crystal, symmetry, expt., method, refractive index (RI), double refraction
Cs3PO4, Pnma, -, "r2SCAN, of the electrons alone, at long wavelengths", 1.644, 0.011
alpha-GaPO4, P3121, "refractive index 1.603 (quartz type, at 589 nm)", "PBEsol, of the electrons alone, at long wavelengths", 1.661, 0.021
Na2PtF6, P321, "refractive index 1.448 (single crystal, least principal value)", "r2SCAN, of the electrons alone, at long wavelengths", 1.470, 0.028
Lu2Zr3O9, P1, -, "r2SCAN, of the electrons alone, at long wavelengths", 2.134, 0.059
Hg(SCN)2, C2/m, -, "r2SCAN, of the electrons alone, at long wavelengths", 1.894, 0.612
KCa4(BO3)3, Ama2, -, "r2SCAN, of the electrons alone, at long wavelengths", 1.730, 0.038
Mg4V3O10(AsO4), Cm, -, "r2SCAN, of the electrons alone, at long wavelengths", 1.928, 0.163
BaCdO2, Pnma, -, "r2SCAN, of the electrons alone, at long wavelengths", 2.160, 0.023
RbReO4, I-42m, -, "r2SCAN, of the electrons alone, at long wavelengths", 1.522, 0.037
SrS4O13, P1, -, "r2SCAN, of the electrons alone, at long wavelengths", 1.474, 0.089
Hg2SnS4, I-4, -, "r2SCAN, of the electrons alone, at long wavelengths", 2.664, 0.035
K2ZnSnSe4, I-42m, -, "r2SCAN, of the electrons alone", 2.296, 0.345